Relaxed structures from a DFT study of interstitial Na at the coherent twin boundary on (111) in BP (F-43m); a rotation twin

They can include metastable forms, forms that only their symmetry keeps from distorting, and reference structures, such as a clean host or a free molecule. Many lattices were held, and may come from another functional. Learned potentials proposed many of the starting structures, and made any amorphous part.

A periodic cell with the fault and a point defect at one site (168 B, 1 Na and 168 P atoms, charge +1), relaxed in r2SCAN:
337
Lattice="9.6139 -5.5506 0 0 11.1011 0 0 0 36.678" pbc="T T T"
P 8.011 -2.776 1.947
P 0 -0.001 1.947
P 3.204 -0.001 1.947
P 6.409 -0.001 1.947
P 1.602 2.774 1.947
P 4.806 2.774 1.947
P 8.011 2.774 1.947
P 0 5.549 1.947
P 3.204 5.549 1.947
P 6.409 5.549 1.947
P 1.602 8.325 1.947
P 4.806 8.325 1.947
B 1.602 -0.926 2.598
B 4.806 -0.926 2.598
B 8.011 -0.926 2.598
B 0 1.849 2.598
B 3.204 1.849 2.598
B 6.409 1.849 2.598
B 1.602 4.624 2.598
B 4.807 4.624 2.598
B 8.011 4.625 2.598
B 0 7.4 2.598
B 3.204 7.4 2.598
B 6.409 7.4 2.598
P 4.806 -0.926 4.557
P 8.011 -0.926 4.557
P 0 1.849 4.558
P 3.204 1.849 4.558
P 6.409 1.849 4.557
P 1.602 4.624 4.558
P 4.807 4.624 4.557
P 8.011 4.624 4.557
P 0 7.4 4.558
P 3.204 7.4 4.558
P 6.409 7.4 4.558
P 1.602 10.175 4.557
B 6.409 -1.851 5.208
B 1.602 0.924 5.208
B 4.807 0.924 5.209
B 8.011 0.924 5.208
B 0 3.699 5.209
B 3.204 3.699 5.209
B 6.409 3.699 5.209
B 1.602 6.474 5.208
B 4.807 6.474 5.208
B 8.011 6.474 5.208
B 0 9.25 5.208
B 3.204 9.25 5.209
P 6.409 -1.851 7.167
P 1.602 0.924 7.167
P 4.806 0.924 7.167
P 8.011 0.924 7.167
P 0 3.699 7.167
P 3.204 3.699 7.167
P 6.409 3.699 7.167
P 1.602 6.475 7.167
P 4.807 6.475 7.167
P 8.011 6.475 7.167
P 0 9.25 7.167
P 3.204 9.25 7.167
B 4.807 -2.776 7.82
B 8.011 -2.776 7.82
B 3.204 -0.001 7.82
B 6.409 -0.001 7.82
B 1.602 2.774 7.82
B 4.807 2.774 7.82
B 8.011 2.774 7.82
B 0 5.55 7.82
B 3.204 5.55 7.82
B 6.409 5.55 7.82
B 1.602 8.325 7.82
B 0 11.1 7.82
P 4.807 -2.776 9.803
P 8.011 -2.776 9.803
P 0 -0.001 9.803
P 3.204 0 9.803
P 6.409 -0.001 9.803
P 1.602 2.775 9.803
P 4.807 2.775 9.803
P 8.011 2.775 9.803
P 0 5.55 9.803
P 3.205 5.55 9.803
P 6.409 5.55 9.803
P 1.602 8.325 9.803
B 8.011 -4.626 10.46
B 3.204 -1.851 10.46
B 6.409 -1.851 10.46
B 1.602 0.924 10.46
B 4.807 0.924 10.46
B 8.011 0.924 10.46
B 0 3.699 10.46
B 3.204 3.7 10.46
B 6.409 3.699 10.46
B 1.602 6.475 10.46
B 4.807 6.475 10.46
B 0 9.25 10.46
P 8.011 -4.626 12.417
P 6.41 -1.851 12.417
P 3.205 -1.85 12.416
P 1.602 0.925 12.417
P 4.807 0.925 12.417
P 8.012 0.925 12.417
P 0 3.7 12.416
P 3.205 3.7 12.417
P 6.409 3.7 12.416
P 1.602 6.476 12.417
P 4.807 6.476 12.417
P 0 9.251 12.417
B 6.409 -3.701 13.069
B 1.602 -0.926 13.068
B 4.807 -0.926 13.068
B 8.013 -0.926 13.068
B 0 1.85 13.068
B 3.205 1.85 13.069
B 6.409 1.85 13.068
B 1.602 4.625 13.068
B 4.807 4.625 13.068
B 8.01 4.624 13.068
B 0 7.4 13.069
B 3.205 7.402 13.068
P 6.409 -3.7 15.029
P 1.601 -0.925 15.027
P 4.808 -0.925 15.027
P 8.014 -0.926 15.027
P -0.001 1.85 15.027
P 6.41 1.85 15.027
P 3.205 1.85 15.029
P 1.603 4.627 15.027
P 4.807 4.627 15.027
P 8.01 4.625 15.027
P 0 7.401 15.029
P 3.205 7.403 15.027
B 4.807 -2.775 15.682
B 8.012 -2.776 15.682
B 3.205 -0.001 15.68
B 6.412 -0.002 15.678
B 1.601 2.776 15.68
B 4.808 2.776 15.68
B 8.011 2.775 15.682
B 9.611 5.549 15.677
B 0.001 5.551 15.682
B 3.205 5.554 15.678
B 6.409 5.551 15.682
B 1.602 8.327 15.682
P 4.808 -2.774 17.642
P 8.012 -2.776 17.642
P 3.205 -0.002 17.638
P 6.416 -0.003 17.635
P 1.6 2.777 17.638
P 4.81 2.777 17.638
P 8.012 2.775 17.642
P 9.608 5.547 17.634
P 0.001 5.551 17.642
P 3.205 5.559 17.635
P 6.409 5.552 17.642
P 1.602 8.327 17.642
B 3.205 -1.851 18.297
B 6.411 -1.851 18.296
B 9.613 -1.849 18.297
B 1.594 0.921 18.279
B 4.815 0.921 18.279
B 8.014 0.925 18.296
B 3.205 3.71 18.279
B 6.411 3.702 18.297
B 9.612 3.7 18.296
B 1.602 6.479 18.296
B 4.807 6.479 18.296
B 8.01 6.475 18.296
P 1.584 0.915 20.231
P 4.826 0.915 20.231
P 3.205 3.723 20.231
P 6.413 -1.852 20.257
P 9.611 -1.848 20.259
P 8.016 0.924 20.257
P 6.413 3.703 20.259
P 9.611 3.699 20.257
P 1.602 6.481 20.257
P 4.808 6.481 20.257
P 8.008 6.475 20.257
P 3.205 9.248 20.259
B 3.205 1.851 20.795
B 6.41 -3.7 20.919
B 9.607 -3.7 20.91
B 4.811 -0.93 20.91
B 8.01 -0.923 20.92
B 6.416 1.851 20.909
B 1.599 4.632 20.91
B 4.811 4.632 20.91
B 8.014 4.627 20.92
B 0 7.402 20.919
B 3.205 7.4 20.92
B 1.599 10.171 20.91
P 3.205 1.851 22.684
P 6.41 -3.699 22.885
P 9.592 -3.7 22.873
P 4.819 -0.943 22.873
P 8.007 -0.921 22.885
P 6.432 1.851 22.873
P 1.592 4.646 22.873
P 4.819 4.646 22.873
P 8.017 4.629 22.885
P 0.001 7.402 22.885
P 3.205 7.396 22.885
P 1.592 10.158 22.873
B 8.001 -2.769 23.547
B 3.205 -0.062 23.501
B 0.004 0.003 23.548
B 6.406 0.003 23.548
B 9.604 0.008 23.547
B 1.548 2.808 23.5
B 4.863 2.808 23.5
B 8.023 2.782 23.547
B 3.205 5.547 23.548
B 6.42 5.558 23.547
B 1.602 8.314 23.547
B 4.808 8.314 23.547
Na 3.207 1.852 24.847
P 7.983 -2.771 25.515
P 6.425 -0.008 25.517
P 9.597 0.024 25.515
P 8.042 2.78 25.515
P 9.599 5.543 25.517
P 3.205 5.569 25.518
P 6.428 5.575 25.515
P 1.592 8.3 25.515
P 4.819 8.3 25.515
P 3.205 -0.186 25.578
P 1.442 2.869 25.578
P 4.97 2.87 25.578
B 8.015 -4.611 26.181
B 6.396 -1.854 26.181
B 9.516 -1.793 26.216
B 1.554 0.898 26.217
B 4.857 0.898 26.218
B 8.01 0.94 26.181
B 3.205 3.758 26.218
B 6.509 3.758 26.217
B 1.592 6.467 26.181
B 4.818 6.467 26.181
B 3.205 9.138 26.216
B 0.014 9.247 26.181
P 8.013 -4.621 28.171
P 6.405 -1.851 28.171
P 9.593 -1.838 28.193
P 1.592 0.92 28.186
P 4.818 0.919 28.186
P 8.011 0.93 28.171
P 3.205 3.713 28.186
P 6.43 3.713 28.193
P 1.599 6.473 28.171
P 4.81 6.473 28.171
P 0.005 9.25 28.171
P 3.205 9.227 28.193
B 8.003 -2.775 28.837
B 3.205 -0.007 28.826
B 6.415 -0.003 28.836
B 9.61 0.008 28.837
B 1.596 2.779 28.826
B 4.814 2.779 28.826
B 8.021 2.776 28.837
B 9.608 5.548 28.836
B 3.205 5.558 28.837
B 6.414 5.559 28.838
B 1.598 8.319 28.837
B 4.812 8.319 28.837
P 8.008 -2.776 30.795
P 3.205 -0.003 30.788
P 6.413 -0.002 30.793
P 9.613 0.003 30.795
P 1.6 2.777 30.788
P 4.81 2.777 30.788
P 8.015 2.775 30.795
P 9.61 5.549 30.793
P 3.205 5.554 30.793
P 6.41 5.554 30.795
P 1.6 8.323 30.795
P 4.809 8.323 30.795
B 6.409 -3.7 31.448
B 9.612 -3.701 31.44
B 4.808 -0.926 31.44
B 8.012 -0.926 31.445
B 6.411 1.85 31.44
B 3.205 1.85 31.434
B 1.602 4.627 31.44
B 4.807 4.627 31.44
B 8.011 4.625 31.445
B 0 7.401 31.448
B 3.205 7.402 31.445
B 1.601 10.175 31.44
P 6.409 -3.701 33.407
P 1.602 -0.926 33.402
P 4.807 -0.926 33.402
P 8.012 -0.926 33.405
P 0 1.85 33.402
P 3.204 1.85 33.398
P 6.409 1.85 33.402
P 1.602 4.625 33.402
P 4.807 4.625 33.402
P 8.011 4.625 33.405
P 0 7.4 33.406
P 3.204 7.401 33.405
B 8.012 -4.626 34.054
B 3.204 -1.85 34.053
B 6.409 -1.85 34.054
B 1.602 0.925 34.051
B 4.806 0.925 34.051
B 8.011 0.925 34.054
B 0 3.7 34.053
B 3.204 3.7 34.051
B 6.409 3.7 34.053
B 1.602 6.475 34.054
B 4.807 6.475 34.054
B 0 9.251 34.054
P 8.012 -4.626 36.015
P 3.204 -1.851 36.014
P 6.409 -1.851 36.015
P 1.602 0.924 36.013
P 4.806 0.924 36.013
P 8.011 0.924 36.014
P 0 3.699 36.014
P 3.204 3.699 36.013
P 6.409 3.699 36.014
P 1.602 6.474 36.015
P 4.806 6.474 36.015
P 0 9.251 36.015
B 4.807 -2.776 36.665
B 8.011 -2.776 36.665
B 0 -0.001 36.665
B 3.204 0 36.664
B 6.408 0 36.665
B 1.602 2.774 36.664
B 4.806 2.774 36.664
B 8.011 2.775 36.664
B 0 5.55 36.664
B 3.204 5.549 36.665
B 6.409 5.55 36.664
B 1.602 8.325 36.665

A periodic cell with the fault and a point defect at one site (168 B, 1 Na and 168 P atoms, charge +1), relaxed in r2SCAN:
337
Lattice="9.6139 -5.5506 0 0 11.1011 0 0 0 36.678" pbc="T T T"
P 4.8 -2.772 1.913
P 8.003 -2.769 1.91
P 0 -0.001 1.922
P 3.216 0.003 1.91
P 6.409 -0.001 1.921
P 1.611 2.782 1.91
P 4.814 2.778 1.914
P 8.01 2.763 1.91
P 0 5.542 1.913
P 3.205 5.55 1.921
P 6.399 5.554 1.91
P 1.604 8.314 1.91
B 1.616 -0.934 2.545
B 0 1.865 2.545
B 7.998 4.617 2.545
B 6.399 -3.695 2.565
B 4.809 -0.925 2.579
B 8.01 -0.924 2.579
B 6.409 1.847 2.579
B 3.216 1.856 2.565
B 1.604 4.626 2.579
B 4.805 4.625 2.579
B 0 7.388 2.565
B 3.206 7.398 2.579
P 6.352 -3.668 4.524
P 1.68 -0.97 4.484
P 4.815 -0.92 4.546
P 8.002 -0.922 4.546
P 6.411 1.84 4.546
P 0 1.939 4.484
P 3.262 1.882 4.524
P 1.612 4.629 4.546
P 4.799 4.631 4.546
P 7.934 4.58 4.484
P 0 7.335 4.524
P 3.204 7.39 4.546
B 7.906 -4.565 5.164
B 3.237 -1.869 5.209
B 6.405 -1.838 5.21
B 4.821 0.922 5.21
B 8.003 0.914 5.211
B 1.708 0.986 5.164
B 0 3.737 5.209
B 3.21 3.713 5.21
B 6.378 3.681 5.209
B 1.611 6.464 5.21
B 4.794 6.473 5.21
B 0 9.129 5.164
Na 0 0 5.872
P 7.93 -4.579 7.241
P 3.204 -1.85 7.178
P 6.397 -1.839 7.178
P 4.823 0.929 7.178
P 8.008 0.909 7.178
P 1.684 0.972 7.241
P 0 3.7 7.178
P 3.217 3.711 7.178
P 6.41 3.7 7.178
P 1.606 6.46 7.178
P 4.791 6.48 7.178
P 0 9.156 7.241
B 4.804 -2.774 7.839
B 6.409 0 7.839
B 4.81 2.777 7.839
B 0 5.547 7.839
B 3.205 5.55 7.839
B 7.997 -2.743 7.857
B 3.24 -0.003 7.857
B 7.991 2.746 7.857
B 1.617 2.807 7.857
B 6.374 5.547 7.857
B 1.623 8.297 7.857
B 0 0 7.971
P 4.808 -2.776 9.828
P 8.009 -2.766 9.841
P 3.214 -0.003 9.841
P 6.409 0 9.828
P 1.605 2.785 9.841
P 4.806 2.775 9.828
P 8.005 2.769 9.841
P 6.4 5.548 9.841
P 0 5.552 9.828
P 3.205 5.551 9.828
P 1.609 8.319 9.841
P 0 0 9.896
B 8.001 -4.619 10.503
B 3.209 -1.853 10.493
B 6.406 -1.847 10.492
B 1.613 0.931 10.503
B 4.811 0.927 10.492
B 8.011 0.921 10.491
B 0 3.706 10.493
B 3.208 3.703 10.492
B 6.405 3.698 10.493
B 1.603 6.471 10.492
B 4.803 6.477 10.491
B 0 9.238 10.503
P 8.006 -4.622 12.459
P 3.206 -1.851 12.452
P 6.407 -1.848 12.451
P 1.608 0.929 12.459
P 4.809 0.927 12.451
P 8.012 0.923 12.451
P 0 3.702 12.452
P 3.207 3.702 12.451
P 6.408 3.7 12.452
P 1.603 6.473 12.451
P 4.805 6.477 12.451
P 0 9.245 12.459
B 6.405 -3.697 13.105
B 1.604 -0.925 13.102
B 4.807 -0.923 13.102
B 8.01 -0.925 13.102
B 0 1.852 13.102
B 3.209 1.853 13.105
B 6.41 1.85 13.102
B 1.603 4.625 13.102
B 4.807 4.627 13.102
B 8.01 4.625 13.102
B 0 7.396 13.105
B 3.203 7.401 13.102
P 6.407 -3.699 15.065
P 1.603 -0.925 15.063
P 4.807 -0.924 15.063
P 8.011 -0.925 15.063
P 0 1.852 15.064
P 3.206 1.852 15.065
P 6.41 1.851 15.063
P 1.603 4.626 15.063
P 4.807 4.627 15.063
P 8.011 4.626 15.064
P 0 7.399 15.065
P 3.204 7.401 15.063
B 4.805 -2.774 15.715
B 8.011 -2.774 15.714
B 0 0.001 15.713
B 3.205 0.001 15.714
B 6.409 0.001 15.714
B 1.603 2.776 15.714
B 4.808 2.777 15.715
B 8.012 2.776 15.714
B 0 5.55 15.715
B 3.204 5.551 15.714
B 6.409 5.552 15.714
B 1.602 8.326 15.714
P 4.806 -2.774 17.675
P 8.011 -2.774 17.675
P 0 0.001 17.674
P 3.204 0.001 17.675
P 6.409 0.001 17.675
P 1.602 2.776 17.675
P 4.807 2.777 17.675
P 8.011 2.776 17.675
P 0 5.551 17.675
P 3.204 5.552 17.675
P 6.409 5.552 17.675
P 1.602 8.327 17.675
B 8.011 -4.624 18.325
B 3.204 -1.849 18.326
B 6.409 -1.849 18.325
B 1.602 0.926 18.325
B 4.807 0.926 18.325
B 8.011 0.926 18.325
B 0 3.701 18.326
B 3.204 3.701 18.325
B 6.409 3.702 18.326
B 1.602 6.477 18.325
B 4.806 6.477 18.325
B 0 9.252 18.325
P 8.011 -4.624 20.285
P 3.204 -1.849 20.286
P 6.409 -1.849 20.286
P 1.602 0.926 20.285
P 4.807 0.926 20.285
P 8.011 0.926 20.285
P 0 3.701 20.286
P 3.204 3.702 20.286
P 6.409 3.702 20.286
P 1.602 6.477 20.286
P 4.807 6.477 20.286
P 0 9.252 20.285
B 6.409 -3.699 20.936
B 1.602 -0.924 20.936
B 4.807 -0.924 20.936
B 8.011 -0.924 20.936
B 0 1.851 20.937
B 3.204 1.851 20.936
B 6.409 1.851 20.936
B 1.602 4.627 20.936
B 4.806 4.627 20.936
B 8.011 4.627 20.936
B 0 7.402 20.936
B 3.204 7.402 20.936
P 6.409 -3.699 22.896
P 1.602 -0.924 22.896
P 4.807 -0.924 22.896
P 8.011 -0.924 22.896
P 0 1.851 22.896
P 3.204 1.851 22.896
P 6.409 1.851 22.896
P 1.602 4.627 22.896
P 4.807 4.627 22.896
P 8.011 4.627 22.896
P 0 7.402 22.896
P 3.204 7.402 22.896
B 4.806 -2.774 23.548
B 8.011 -2.774 23.548
B -0.001 0.001 23.548
B 3.204 0.001 23.548
B 6.409 0.001 23.548
B 1.602 2.776 23.548
B 4.806 2.776 23.547
B 8.011 2.776 23.548
B -0.001 5.552 23.548
B 3.204 5.552 23.548
B 6.409 5.552 23.548
B 1.602 8.327 23.548
P 4.806 -2.774 25.506
P 8.011 -2.774 25.506
P 0 0.001 25.506
P 3.204 0.001 25.506
P 6.409 0.001 25.506
P 1.602 2.776 25.506
P 4.807 2.776 25.506
P 8.011 2.776 25.506
P 0 5.551 25.506
P 3.204 5.551 25.506
P 6.409 5.551 25.506
P 1.602 8.327 25.506
B 8.011 -4.625 26.159
B 3.204 -1.849 26.159
B 6.409 -1.849 26.159
B 1.602 0.926 26.159
B 4.806 0.926 26.159
B 8.011 0.926 26.159
B -0.001 3.701 26.159
B 3.204 3.701 26.159
B 6.409 3.701 26.159
B 1.602 6.476 26.159
B 4.806 6.476 26.159
B 0 9.252 26.159
P 8.011 -4.625 28.142
P 3.204 -1.85 28.142
P 6.409 -1.85 28.142
P 1.602 0.925 28.142
P 4.806 0.926 28.142
P 8.011 0.926 28.142
P 0 3.701 28.142
P 3.204 3.701 28.142
P 6.409 3.701 28.142
P 1.602 6.476 28.142
P 4.807 6.476 28.142
P 0 9.251 28.142
B 4.807 -2.775 28.8
B 8.011 -2.775 28.799
B 0 0 28.799
B 3.204 0.001 28.799
B 6.409 0 28.799
B 1.602 2.776 28.799
B 4.807 2.776 28.8
B 8.011 2.776 28.799
B 0 5.551 28.8
B 3.204 5.551 28.799
B 6.409 5.551 28.799
B 1.602 8.326 28.799
P 4.807 -2.775 30.756
P 8.011 -2.776 30.756
P 0 0 30.756
P 3.204 0 30.756
P 6.409 0 30.756
P 1.602 2.775 30.756
P 4.807 2.775 30.756
P 8.011 2.775 30.756
P 0 5.55 30.756
P 3.204 5.55 30.756
P 6.409 5.551 30.756
P 1.602 8.326 30.756
B 6.409 -3.701 31.409
B 1.602 -0.925 31.408
B 4.807 -0.925 31.408
B 8.011 -0.926 31.408
B 0 1.85 31.408
B 3.204 1.85 31.409
B 6.409 1.85 31.408
B 1.602 4.625 31.408
B 4.807 4.626 31.408
B 8.012 4.625 31.408
B 0 7.401 31.409
B 3.204 7.401 31.408
P 6.409 -3.701 33.368
P 1.602 -0.925 33.368
P 4.806 -0.925 33.367
P 8.011 -0.926 33.367
P 0 1.849 33.368
P 3.205 1.85 33.368
P 6.41 1.85 33.367
P 1.602 4.624 33.367
P 4.807 4.626 33.367
P 8.012 4.625 33.368
P 0 7.4 33.368
P 3.204 7.4 33.367
B 8.012 -4.626 34.022
B 3.204 -1.85 34.019
B 6.408 -1.85 34.02
B 1.602 0.925 34.022
B 4.808 0.925 34.02
B 8.011 0.923 34.02
B 0 3.699 34.019
B 3.206 3.701 34.02
B 6.41 3.7 34.019
B 1.602 6.474 34.02
B 4.806 6.476 34.02
B 0 9.251 34.022
P 8.01 -4.626 35.982
P 3.203 -1.85 35.978
P 6.406 -1.849 35.979
P 1.604 0.925 35.982
P 4.81 0.926 35.979
P 8.012 0.921 35.979
P 0 3.698 35.978
P 3.208 3.701 35.979
P 6.41 3.7 35.978
P 1.602 6.471 35.979
P 4.804 6.477 35.979
P 0 9.249 35.982
B 4.803 -2.774 36.632
B 8.008 -2.773 36.63
B 0 -0.001 36.637
B 3.209 0.002 36.63
B 6.409 -0.001 36.637
B 1.606 2.777 36.63
B 4.811 2.777 36.632
B 8.011 2.77 36.631
B 0 5.546 36.632
B 3.205 5.55 36.636
B 6.405 5.552 36.63
B 1.603 8.32 36.63

A periodic cell with the fault and a point defect at one site (168 B, 1 Na and 168 P atoms, charge +1), relaxed in r2SCAN:
337
Lattice="9.6139 -5.5506 0 0 11.1011 0 0 0 36.678" pbc="T T T"
P 8.01 -2.778 1.924
P 3.205 -0.002 1.924
P 6.408 -0.003 1.926
P 9.613 -0.005 1.923
P 1.602 2.773 1.924
P 4.808 2.774 1.924
P 8.011 2.772 1.924
P 3.203 5.548 1.926
P 6.407 5.548 1.924
P 9.613 5.548 1.925
P 1.601 8.322 1.924
P 4.804 8.324 1.923
B 4.806 -0.927 2.579
B 8.01 -0.928 2.579
B -0.001 1.849 2.576
B 3.207 1.849 2.574
B 6.409 1.847 2.579
B 1.602 4.622 2.579
B 4.806 4.623 2.579
B 8.01 4.622 2.576
B -0.001 7.395 2.574
B 3.203 7.398 2.579
B 6.405 7.4 2.574
B 1.602 10.173 2.576
P 4.806 -0.926 4.539
P 8.01 -0.928 4.539
P 6.41 1.847 4.539
P -0.001 1.851 4.534
P 3.21 1.851 4.532
P 1.603 4.623 4.539
P 4.806 4.624 4.539
P 8.008 4.622 4.534
P -0.001 7.391 4.532
P 3.203 7.398 4.539
P 6.403 7.402 4.532
P 1.604 10.172 4.534
B 6.407 -1.851 5.193
B 1.61 0.927 5.176
B 4.808 0.924 5.193
B 8.011 0.921 5.193
B 0 3.7 5.192
B 3.206 3.699 5.193
B 6.408 3.698 5.192
B 1.602 6.471 5.193
B 4.805 6.474 5.193
B 8.003 6.478 5.176
B 0 9.24 5.176
B 3.205 9.248 5.192
P 1.619 0.933 7.126
P 7.994 6.484 7.126
P 0 9.229 7.126
P 6.406 -1.85 7.154
P 4.81 0.925 7.154
P 8.011 0.92 7.154
P 0 3.702 7.152
P 3.207 3.701 7.154
P 6.406 3.697 7.152
P 1.603 6.47 7.154
P 4.804 6.475 7.154
P 3.207 9.248 7.152
B 0 11.1 7.695
B 8.01 -2.771 7.806
B 3.21 -0.003 7.806
B 6.409 -0.001 7.817
B 1.604 2.779 7.806
B 4.807 2.774 7.816
B 8.007 2.77 7.806
B 0 5.549 7.816
B 3.205 5.549 7.817
B 6.404 5.547 7.806
B 1.607 8.321 7.806
B 4.807 8.324 7.816
P 0.001 0 9.604
P 4.803 -2.773 9.805
P 8 -2.757 9.794
P 3.228 0.001 9.794
P 6.41 0 9.806
P 1.616 2.794 9.793
P 4.813 2.778 9.805
P 8.002 2.754 9.794
P 0.001 5.544 9.805
P 3.206 5.55 9.806
P 6.388 5.552 9.794
P 1.613 8.305 9.794
B 7.956 -4.593 10.429
B 1.661 0.958 10.429
B 0.001 9.185 10.429
B 3.201 -1.848 10.472
B 6.399 -1.844 10.472
B 4.82 0.931 10.472
B 8.012 0.911 10.472
B 0.001 3.695 10.471
B 3.217 3.707 10.472
B 6.415 3.703 10.472
B 1.604 6.462 10.472
B 4.796 6.482 10.472
Na 0.004 -0.001 11.772
P 3.221 -1.859 12.439
P 6.393 -1.826 12.438
P 4.838 0.929 12.438
P 8.002 0.898 12.438
P 0.001 3.719 12.439
P 3.224 3.724 12.438
P 6.395 3.692 12.439
P 1.615 6.449 12.438
P 4.779 6.48 12.438
P 7.853 -4.532 12.505
P 1.765 1.019 12.505
P 0.001 9.065 12.506
B 6.312 -3.643 13.139
B 1.654 -0.953 13.14
B 4.805 -0.911 13.102
B 8.003 -0.934 13.102
B 6.424 1.847 13.102
B 0.002 1.909 13.14
B 3.306 1.908 13.139
B 1.614 4.617 13.102
B 4.811 4.639 13.102
B 7.963 4.597 13.14
B 0.001 7.287 13.139
B 3.193 7.397 13.102
P 6.391 -3.687 15.093
P 1.613 -0.929 15.086
P 4.808 -0.92 15.069
P 8.01 -0.925 15.069
P 6.414 1.85 15.069
P 0.002 1.863 15.086
P 3.226 1.863 15.094
P 1.607 4.625 15.069
P 4.809 4.631 15.069
P 8.004 4.622 15.086
P 0.001 7.379 15.094
P 3.203 7.401 15.069
B 4.795 -2.766 15.734
B 8.006 -2.769 15.729
B 0.001 0.002 15.717
B 3.213 0.006 15.729
B 6.411 0.002 15.722
B 1.611 2.781 15.729
B 4.822 2.785 15.735
B 8.013 2.769 15.729
B 0.001 5.536 15.735
B 3.206 5.552 15.722
B 6.404 5.556 15.729
B 1.604 8.319 15.729
P 4.802 -2.77 17.693
P 8.01 -2.772 17.69
P 0.001 0.002 17.683
P 3.209 0.004 17.69
P 6.411 0.002 17.686
P 1.607 2.779 17.69
P 4.815 2.781 17.693
P 8.013 2.774 17.69
P 0.001 5.545 17.693
P 3.206 5.553 17.686
P 6.408 5.555 17.69
P 1.603 8.324 17.69
B 8.012 -4.623 18.336
B 3.203 -1.846 18.342
B 6.408 -1.847 18.339
B 1.604 0.928 18.336
B 4.811 0.929 18.34
B 8.013 0.924 18.339
B 0.001 3.699 18.342
B 3.209 3.704 18.34
B 6.413 3.704 18.342
B 1.603 6.475 18.339
B 4.806 6.48 18.339
B 0.001 9.252 18.336
P 8.013 -4.623 20.299
P 3.204 -1.847 20.302
P 6.409 -1.847 20.3
P 1.603 0.927 20.299
P 4.809 0.928 20.3
P 8.013 0.926 20.3
P 0.001 3.701 20.302
P 3.207 3.703 20.3
P 6.412 3.703 20.302
P 1.604 6.477 20.3
P 4.807 6.478 20.3
P 0.001 9.254 20.299
B 6.41 -3.698 20.949
B 3.206 1.852 20.949
B 0.001 7.403 20.949
B 1.603 -0.923 20.951
B 4.807 -0.923 20.951
B 8.012 -0.924 20.95
B 0.001 1.851 20.951
B 6.411 1.852 20.951
B 1.603 4.627 20.95
B 4.808 4.628 20.951
B 8.013 4.628 20.951
B 3.205 7.403 20.95
P 6.41 -3.698 22.91
P 1.603 -0.923 22.911
P 4.808 -0.923 22.911
P 8.012 -0.923 22.911
P 0.001 1.852 22.911
P 3.205 1.852 22.91
P 6.411 1.852 22.911
P 1.603 4.627 22.911
P 4.808 4.628 22.911
P 8.013 4.628 22.911
P 0.001 7.403 22.91
P 3.205 7.403 22.911
B 4.808 -2.774 23.561
B 8.012 -2.774 23.561
B 0.001 0.002 23.562
B 3.205 0.002 23.561
B 6.41 0.002 23.561
B 1.603 2.777 23.561
B 4.808 2.777 23.561
B 8.013 2.777 23.561
B 0.001 5.552 23.561
B 3.205 5.552 23.561
B 6.41 5.552 23.561
B 1.603 8.328 23.561
P 4.808 -2.774 25.52
P 8.012 -2.774 25.52
P 0 0.001 25.521
P 3.205 0.002 25.52
P 6.41 0.002 25.52
P 1.603 2.777 25.52
P 4.807 2.777 25.52
P 8.012 2.777 25.52
P 0.001 5.552 25.52
P 3.205 5.552 25.52
P 6.41 5.552 25.52
P 1.603 8.327 25.52
B 8.012 -4.624 26.172
B 3.205 -1.849 26.172
B 6.41 -1.849 26.172
B 1.603 0.926 26.172
B 4.807 0.926 26.172
B 8.012 0.926 26.172
B 0 3.701 26.172
B 3.205 3.702 26.172
B 6.41 3.702 26.172
B 1.603 6.477 26.172
B 4.807 6.477 26.172
B 0 9.252 26.172
P 8.011 -4.625 28.155
P 3.204 -1.85 28.155
P 6.409 -1.85 28.155
P 1.602 0.926 28.155
P 4.807 0.926 28.155
P 8.011 0.926 28.155
P 0 3.701 28.155
P 3.204 3.701 28.155
P 6.409 3.701 28.155
P 1.602 6.476 28.155
P 4.807 6.476 28.155
P 0 9.251 28.155
B 4.807 -2.775 28.812
B 8.011 -2.775 28.812
B 0 0 28.812
B 3.204 0 28.812
B 6.409 0 28.812
B 1.602 2.776 28.812
B 4.807 2.776 28.812
B 8.011 2.776 28.812
B 0 5.551 28.812
B 3.204 5.551 28.812
B 6.409 5.551 28.812
B 1.602 8.326 28.812
P 4.806 -2.776 30.769
P 8.011 -2.776 30.769
P -0.001 0 30.768
P 3.204 0 30.769
P 6.408 0 30.769
P 1.601 2.775 30.769
P 4.806 2.775 30.769
P 8.011 2.775 30.769
P -0.001 5.55 30.769
P 3.204 5.55 30.768
P 6.409 5.55 30.769
P 1.601 8.325 30.769
B 6.408 -3.701 31.42
B 1.601 -0.926 31.42
B 4.806 -0.926 31.42
B 8.011 -0.926 31.42
B -0.001 1.849 31.42
B 3.204 1.85 31.42
B 6.408 1.849 31.42
B 1.602 4.625 31.42
B 4.806 4.625 31.42
B 8.011 4.625 31.42
B -0.001 7.4 31.42
B 3.204 7.4 31.42
P 9.613 -3.702 33.379
P 4.806 -0.927 33.379
P 8.01 -0.927 33.379
P 3.204 1.849 33.38
P 6.408 1.849 33.379
P 9.613 1.848 33.38
P 1.601 4.624 33.379
P 4.806 4.624 33.379
P 8.011 4.624 33.379
P 3.203 7.399 33.379
P 6.408 7.399 33.379
P 1.601 10.174 33.379
B 6.408 -1.852 34.031
B 9.613 -1.852 34.031
B 1.601 0.923 34.031
B 4.806 0.923 34.032
B 8.01 0.923 34.031
B 3.204 3.699 34.031
B 6.408 3.699 34.031
B 9.613 3.698 34.031
B 1.601 6.474 34.031
B 4.806 6.474 34.031
B 8.01 6.474 34.031
B 3.203 9.249 34.031
P 6.408 -1.852 35.991
P 9.613 -1.853 35.99
P 1.601 0.923 35.991
P 4.806 0.923 35.991
P 8.01 0.922 35.991
P 3.204 3.698 35.991
P 6.408 3.698 35.99
P 9.613 3.698 35.991
P 1.601 6.473 35.991
P 4.805 6.474 35.991
P 8.01 6.473 35.991
P 3.203 9.249 35.99
B 8.01 -2.778 36.643
B 3.204 -0.002 36.643
B 6.408 -0.002 36.644
B 9.613 -0.004 36.643
B 1.602 2.773 36.643
B 4.807 2.774 36.643
B 8.01 2.773 36.643
B 3.204 5.548 36.644
B 6.408 5.548 36.643
B 9.613 5.548 36.643
B 1.601 8.323 36.643
B 4.805 8.324 36.643
